| Compound | Symmetry | System | Method | Remark | Result |
|---|---|---|---|---|---|
| PdAl2 | Fm-3m, cubic | Ti-for-Al substitution (Ti_Al), site fraction 1/32 | r²SCAN | doubtful | substitution energy E_sub 0.8 eV |
| rock-salt TmAs | Fm-3m, cubic | - | LDA | - | density of states N(E) averaged over approximately EF ± 0.2 eV 8.126 states/eV per atom; average Fermi velocity 0.484 10⁵ m/s; spin polarisation of the electronic states near the Fermi level -92.64 %; maximum local spin moment 1.475 μB |
| YMoN3 | P2_1/m, monoclinic | - | HSE06 | - | hole effective mass (harmonic mean over directions) 0.721 m_e |
| alpha-Ti3C2Si | - | Mg-for-Si substitution (Mg_Si), site fraction 1/8 | PBEsol | - | density of states N(E) averaged over approximately EF ± 0.4 eV 0.327 states/eV per atom |
| TiWMo2Co12 | P-6m2, hexagonal | Pb-for-Mo substitution (Pb_Mo), site fraction 1/6 | r²SCAN | - | cell parameter a 5.065 Å; c 8.141 Å; ⟨d⟩ from the doped site to its 12 NNs 2.610 Å; change in cell volume per atom 1.303 % |
| Sr2Zn4InAl3 | P-4m2, tetragonal | neutral native Al interstitial (Al_i), supercell size: 30 atoms | r²SCAN | - | maximum change in position of a host atom 2.414 Å |
| Pt2Pd7 | P-31m | (11-20) surface, 4.8 Å film | r²SCAN | - | computed band gap 0.0 eV |
| W7Cr6(10-11) surface | R-3m, rhombohedral | t_film = 12.4 Å | PBEsol | - | computed band gap 0.0 eV |
| As | P-3m1, trigonal | 2D sheet, 2-layer-thick film | LDA+SOC | - | electron affinity 4.5 eV |
| Ag4Al7 | C2/m, monoclinic | - | r²SCAN | - | computed band gap 0.0 eV |
| Gd3CuO6 | P-1 | - | PBEsol | doubtful | electron band mass 2.46 m_e |
| RhPdNiAl(110) surface | F-43m, cubic | t_film = 6.3 Å | PBEsol | - | mean nearest-neighbour (NN) spacing 2.503 Å; height difference between the highest and lowest nuclei in the film 4.261 Å; shortest nearest-neighbor distance 2.460 Å |